DFT results

| crystal | space group | system | method | calculated smallest direct gap [eV] |
|---|---|---|---|---|
| HfCl4 | P2/c | -1% uniaxial strain along [001] | HSE06@PBE | 5.498 |